DFT results

non-crystalline InGaZnO4 formed by cooling at 3 kelvin per picosecond, O atom (bonded to 1 Ga and 2 Zn; 2.41 Å from the defect) at an O vacancy holding one H (charge -1; as H on metal; the missing O was bonded to 2 In and 1 Ga; nearest metals Ga at 1.5 Å, In at 1.8 Å, In at 2.3 Å, Zn at 3.1 Å and Zn at 3.2 Å) by LAK on r2SCAN geometries (remark: such values missed their lab check; a learned potential made the glass; it may ionize in a larger cell; metals trap two of the electrons, and in HSE06 such forms are almost never as stable as charge +1) -> ¹⁷O NMR quadrupolar coupling parameter C_Q 4.70 MHz